Computed values

rhombohedral TaNb3CP3 in R3m, No. 160 by GGA-PBE => volume per atom 15 Å³/atom
MgZn2O3 in Cmc21 by GGA-PBEsol => volume per atom 12 Å³/atom
In4PAs3 in R3m, at 1 GPa by GGA-PBEsol => volume per atom 27 Å³/atom
tetragonal NaMnBi in P4/nmm, No. 129 by r²SCAN => volume per atom 26 Å³/atom